formula	space group	theory	result
strontium chromate	P6_222	r2SCAN meta-GGA	net moment 0.00 μB/atom
CoTcF6	R-3	r2SCAN+U	density 4.30 g/cm³; energy above competing phases -72 meV/atom